Compound; Space group; Theory; Volume [Å³ per atom]
Li₂Pd₁₃; P1̄; DFT (r2SCAN); 14.7
Co₄Rh; I4/m; DFT (r2SCAN); 11.7
TiFe₅; Cmmm; DFT (r2SCAN); 12.2
Rh2MnGa; Fm-3m; DFT (r2SCAN); 13.7
Bi8IrSi7O28; P1; DFT (r2SCAN); 13.8
Co₅Ni₄; I4/mmm; DFT (r2SCAN); 10.6
Ta₃Te₄Se₂; C2/m; r2SCAN+D4; 25.8
Cs₃AuPb₄; Pmmn; DFT (r2SCAN); 45.7